DFT results

At the r2SCAN+rVV10 level, Zr5P2S4 (R-3m, rhombohedral) shows a D(E_F) of 0.29 per eV per atom.